| compound | space group | theory | remark | net spin moment [μB per atom] |
|---|---|---|---|---|
| Ti2V2O9 | C2/m | r2SCAN+rVV10 | - | 0.00 |
| tetragonal CsRa2Nb3O10 | P4/mmm, #123 | r2SCAN | - | 0.00 |
| tetragonal Li2Mn2Al3 | I4/mmm, #139 | r2SCAN | - | 0.00 |
| rhombohedral AlSi3AsSe6 | R3m, #160 | r2SCAN+rVV10 | - | 0.00 |
| rhombohedral TiB31CN31 | R3m, #160 | r2SCAN | - | 0.00 |
| monoclinic Lu2WO6 | P2/c, #13 | r2SCANh | - | 0.00 |
| Ca9In2O12 | Cmcm | r2SCAN | - | 0.00 |
| CsPt4Cd2In5 | P4/nmm | r2SCAN+rVV10 | - | 0.00 |
| alpha-gallium sesquioxide | - | r2SCAN | - | 0.00 |
| triclinic Bi16TiSi11O47(O2) | P1, #1 | HSE06 | - | 0.00 |
| rhombohedral ordered In0.75Ga0.25Te | R3m, #160 | r2SCAN+rVV10 | - | 0.00 |
| monoclinic ordered In0.25Ga0.75N | Cm, #8 | r2SCAN+rVV10 | - | 0.00 |
| hexagonal HgNb8P4Se8 | P-6m2, #187 | r2SCAN+rVV10 | - | 0.00 |
| SnB2O5 | P21/c | r2SCAN | - | 0.00 |
| tetragonal ordered BeTe0.5Se0.5 | I-42d, #122 | r2SCAN+rVV10 | - | 0.00 |
| hexagonal LaPt3Be2 | P6/mmm, #191 | r2SCAN | - | 0.00 |
| trigonal Li2AcInSe4 | P3_121, #152 | r2SCAN | - | 0.00 |
| V3Mn5Si16 | C2/m | r2SCAN | the magnetic order is undecided | 0.08 |
| orthorhombic Mg2InN | Pmmn, #59 | r2SCAN | - | 0.00 |
| tetragonal Y3NiSb3 | I-4m2, #119 | r2SCAN | - | 0.00 |
| tetragonal Ca6Nb34C39 | I4/m, #87 | r2SCAN | the magnetic order is undecided | 0.01 |
| tetragonal CuInSiS4 | I-4, #82 | r2SCAN+rVV10 | - | 0.00 |
| rhombohedral Mg3MoO6 | R3, #146 | HSE06 | - | 0.00 |
| trigonal LiPt5Cu3 | P-3m1, #164 | r2SCAN | - | 0.00 |
| triclinic Ca15Ge17O48 | P1, #1 | r2SCAN | - | 0.00 |
| rhombohedral K2VTe3O12 | R-3m, #166 | r2SCAN+rVV10 | the magnetic order is undecided | 0.06 |
| orthorhombic aluminium arsenide | Pbam, #55 | r2SCAN | - | 0.00 |
| trigonal TaRu2 | P-3m1, #164 | r2SCAN | - | 0.00 |
| RhTiCl7 | Pnnn | r2SCAN+U | - | 0.00 |
| monoclinic Ga6GeIO13F3 | Cm, #8 | optB86b-vdW | - | 0.00 |
| AgHf3S6 | P-31m | r2SCAN+rVV10 | - | 0.00 |
| cubic AgZnF3 | Pm-3m, #221 | r2SCAN | - | 0.00 |